Computed values

Within PBEsol, TiTaPt2AlCu3 (Pmm2) (remark: doubtful: the cell and its end members may not have kept one structure) is found to have a mixing energy relative to TiTaPt2Al4 and TiTaPt2Cu4 in the Pmm2 structure of 2.125 meV/atom.